Calculated properties

* amorphous InGaZnO4 of low density (4.75 g/cm³), In atom (neighbours O at 1.98, 2.03, 2.09 and 2.21 Å; nearest metal Zn at 2.91 Å; 2.33 Å from the defect) at an O vacancy (charge +1; the missing O was bonded to 2 In and 1 Ga; nearest metals Ga at 1.7 Å, In at 2.0 Å, In at 2.3 Å, Ga at 3.3 Å and Zn at 3.8 Å): HSE06 on r2SCAN geometries (remark: not checked against measurements; a learned potential made the glass; this method's Ga and In couplings were 30 to 70% too small in two measured radicals; the isotropic part lacks core polarization; this form is never the stable one in HSE06) ¹¹⁵In isotropic hyperfine coupling constant 88.0 MHz, ¹¹⁵In hyperfine coupling tensor principal component (smallest in magnitude) 79.0 MHz, principal ¹¹⁵In hyperfine coupling constant of intermediate magnitude 83.0 MHz, ¹¹⁵In hyperfine interaction along the principal axis of strongest coupling 102 MHz
* hydroxylated α-cristobalite SiO₂(101) (single silanols, 4.9 OH/nm²), Al atom (in C3H8AlO2; bonded to 2 O, and to 2 O of the surface) of the adsorbed product of the step O-AlMe(OiPr)* + H2O → O-Al(OH)(OiPr)* + CH4 (earlier: AlMe2(OiPr) monomer binds at O-H and loses Me as CH4), coverage = 0.61/nm2: r2SCAN ΔSCF on r2SCAN+rVV10 geometries (remark: not checked against measurements; the product may have lower forms) Al 2p3/2 XPS chemical shift with respect to Al bound to O and 2 C in gas-phase dimethylaluminium isopropoxide 0.47 eV, initial-state part of the Al 2p3/2 shift (relative to Al bonded to O and 2 C in gaseous AlMe2(OiPr)) 0.82 eV, final-state (screening) part of the Al 2p3/2 shift (relative to Al bonded to O and 2 C in gaseous AlMe2(OiPr)) -0.35 eV